In experiments on undoped CaO (Fm-3m), the band gap is 6.9 eV (direct, optical).
Task: estimate the r2SCAN50 result for N_O in CaO (burnt lime) (space group P6₃/mmc) (1 in 16) (remark: doubtful).
Answer: theoretical largest gap near EF 6.238 eV

Task: estimate the DD-r2SCANH result for Cd substituting for Al in Al2B5N7 (space group Cm) (1 in 6).
Answer: theoretical largest gap near EF 2.699 eV, theoretical HOMO-LUMO gap 1.502 eV, net magnetic moment of the simulation cell (spin only) 1 Bohr magnetons and largest local spin magnetic moment μ_spin 0.226 Bohr magnetons

Q: What does r2SCAN+rVV10 give for N_P in CsPO₂H₂ (space group Pnma) (1 in 8)?
A: The theoretical largest gap near EF is 4.423 eV and the theoretical HOMO-LUMO gap is 4.423 eV.

Task: estimate the CAM-B3LYP result for Mg₂In₃GaO₈ (space group R3̄m).
Answer: theoretical largest gap near EF 6.747 eV and theoretical HOMO-LUMO gap 6.747 eV